According to HSE06, calcium copper zinc germanide (Ca₂CuZn₄Ge₃) [P4̄m2] has a formation energy of -0.33 eV per atom.
According to PBEsol, CdZn5Se3S3 [R3] (1 + 1 superlattice) has a formation energy of -0.69 eV per atom.
According to HSE06, the Mo-W-Al compound MoWAl₁₀ [P312] (superlattice period 1 + 1) has a formation energy of -0.23 eV per atom.
According to r²SCAN+SOC, the Ta-Ti-W-Ru compound Ta₂Ti₂WRu₃ [P4/mmm] (superlattice period 4 + 4) has a formation energy of -0.48 eV per atom.